Calculated properties

With r2SCAN+rVV10, we obtain for triclinic TlIn₂TaCl₈ (No. 2) an average volume per atom of 29.5 Å^3/atom. With r2SCAN meta-GGA, we obtain for a random alloy of Cu2Cd0.25Zn0.75GeSe4 (I-42m) an average volume per atom of 22.1 Å^3/atom.